We ran DFT (PBEsol) on ordered Ge<sub>0.3</sub>Si<sub>0.7</sub> in R3m (biaxially strained by -0.8% in the (010) plane) (remark: doubtful: the gap is so narrow that the bands may be inverted) and found that its mean electron mass is 0.27 m_e.
We ran DFT (PBEsol) on Bi₄CrMo in C2, #5 (+2% uniaxial strain along [001]) and found that its longest distance from Mo to its first shell of neighbours is 2.831 Å and its mean transverse strain is -0.581 %.
When Al3P2As in P3m1 (+4.5% shear strain between [1-100] and [11-20]) is calculated with DFT-LDA, the energy relative to the unstrained cell is 6.504 meV/atom and the shear stress is 2.229 GPa.
When Cu<sub>2</sub>SiO<sub>4</sub> in Fd-3m is calculated with PET-OMat-S (machine-learned potential), the volume is 9.8 Å³/atom.
We ran PET-MAD-S 1.6 (machine-learned potential) on ordered Sn<sub>0.875</sub>Si<sub>0.125</sub> in P-43m and found that its bulk modulus is 42 GPa.
We ran DFT (PBE) on ScTiIr<sub>4</sub> in F-43m and found that its density of states within about 0.2 eV of the Fermi level is 0.811 states/eV per atom.
When Co<sub>3</sub>Au<sub>3</sub>Sn<sub>2</sub> in P-6m2 ((0001)-plane biaxial strain: +3%, cell clamped out of plane) is calculated with DFT (PBEsol), the density of states within about 0.2 eV of the Fermi level is 1.257 states/eV per atom, the spin polarisation near the Fermi level is -63.75 %, the largest spin moment on one atom is 1.290 μB and the mean in-plane stress, positive in tension is 6.620 GPa.
When PbSrZr<sub>2</sub>O<sub>6</sub> in P4/mmm is calculated with SCAN, the mean electron mass is 0.83 m_e.
When ordered Sn<sub>0.25</sub>Ge<sub>0.5</sub>Si<sub>0.25</sub>O<sub>2</sub> in Cmm2 is calculated with revPBE, the calculated band gap is 1.86 eV.
We ran DFT (PBEsol) on NaTlZn2F6 in Pmm2 and found that its volume is 13.4 Å³/atom.
We ran r2SCAN meta-GGA on NaCoO<sub>2</sub> in Pmmn (remark: doubtful: it includes the strain energy of another functional's geometry) and found that its energy relative to the R-3m structure is 186.4 meV/atom.
We ran SevenNet-l3i5+D3(BJ) (machine-learned potential) on SnZnO<sub>2</sub> in P4mm (remark: doubtful: the cell is unstable against strain in DFT) and found that its elastic constant C11 is 98.25 GPa, its elastic constant C12 is 75.38 GPa, its elastic constant C13 is 7.90 GPa, its elastic constant C33 is 15.99 GPa and its elastic constant C44 is -4.05 GPa.